First-principles data

According to mTASK, the (110) surface of SnPo in F-43m (10.2 Å film) has a calculated smallest direct gap of 1.391 eV. At the WC level, TaNbPd4 in Cmmm shows a density of states within about 0.4 eV of the Fermi level of 0.610 states/eV per atom. At the mBEEF level, the (110) face of CrTa5 in C2/m, #12 (9.1 Å slab) (remark: doubtful) shows a density of states within about 0.2 eV of the Fermi level of 1.066 states/eV per atom. According to r2SCAN, Te4Tl4Zr in P-1, #2 has a volume of 34.8 Å³ per atom. According to rVV10, the Ga_Cd defect (site 1 of 2) in Cd2MgO6Sn3 in P1, #1 (substituted fraction x = 1/4) (remark: doubtful: it relaxed to a cell whose proportions differ from the given one's by over 8%) has a substitution energy of 0.13 eV. At the r2SCAN+D3(BJ)-ATM level, the N_O defect (3-fold site) in Na2O7Te2 in Imma, #74 (substituted fraction x = 1/28) shows a net spin moment of the cell of 1 μB and a largest spin moment on one atom of 0.688 μB. At the rVV10 level, the Mg_Al defect in aluminum (Al) in I4/mmm, #139 (substituted fraction x = 1/36) shows a density of states within about 0.4 eV of the Fermi level of 0.387 states/eV per atom. At the PET-OMat-S (machine-learned potential) level, AuPSr in Immm, #71 shows a bulk modulus of 65 GPa. According to PET-OMat-S (machine-learned potential), In2SnBr2I2 in C2/m has a shear modulus (Hill average) of 4.22 GPa, a Young's modulus (Hill average) of 11.28 GPa, a Poisson's ratio (Hill average) of 0.335, a longitudinal speed of sound in a polycrystal of 1.933 km/s, a transverse speed of sound in a polycrystal of 0.962 km/s and an elastic Debye temperature of 94.27 K. According to TASK, CdHg2MgS4 in I-42m, #121 has a hole mass (harmonic mean over directions) of 0.461 m_e. At the HISS level, the (001) surface of LuPO4 in I41/a (11.0 Å film) (remark: doubtful: it includes the strain energy of another functional's geometry) shows a surface energy of 0.84 J/m². At the DD-RSH-CAM level, the Pb_Si defect (site 5 of 5) in 15R-silicon carbide (substituted fraction x = 1/35) shows a calculated widest gap near the Fermi level of 3.194 eV and a calculated gap between filled and empty levels of 3.194 eV. In experiments on undoped SiC (15R, R3m), the band gap is 3.0 eV (indirect).